[ωB97M-V//ωB97X-D3(BJ)] the gas-phase dissociative ionization e⁻ + Ni(MeCp)(OH) → Ni(MeCp) + OH⁺ + 2 e⁻ (remark: not checked against measurements): thermochemical threshold energy at 0 K = 17.00 eV
[r²SCAN ΔSCF on r²SCAN+rVV10 geometries] clean wurtzite ZnO(101̄0), surface Zn atom (bonded to 3 O, and to N of the adsorbate; 0.1 Å above the adsorbate-free surface's top heavy atom; one of 2 alike) beside the adsorbed product of the step Hf(NEtMe)4 → Hf(NEtMe)3* + NEtMe*, coverage 0.75 per nm² (remark: its lab check passed, but had no case like this; its calibration, in a metal, may not carry over; the product may have lower forms): core-level Zn 2p3/2 binding energy (from the vacuum level of the adsorbate-free surface, calibrated to one measured line) = 1026.05 eV
[r²SCAN molecular dynamics] clean W(110), one impact of a neutral 25 eV Ar atom, incident along the normal, on a line that passes 1.57 Å from W at the top and 1.69 Å from W at the top, slab at 0 K (remark: not checked against measurements; one trajectory, not a mean): kinetic energy of the reflected Ar = 5.19 eV, share of its energy that the reflected Ar keeps = 20.8 %, exit angle of the reflected Ar (from the normal) = 6 degrees, scattering angle of the reflected Ar (from its incident direction) = 174 degrees
[rev-vdW-DF2//r²SCAN+rVV10] a-TiO₂ slab with 4.1 surface OH per nm², reaction O-H* + Ru(acac)3 → O-Ru(acac)2* + Hacac (Ru(acac)3 = tris(acetylacetonato)ruthenium), 1.46 nm² cell (remark: r2SCAN+rVV10 missed its lab check on barriers; a lower, reacted state exists; one patch of a glass that a learned potential made; the saddle covers only part of the step): activation barrier (from the adsorbed state) = 1.25 eV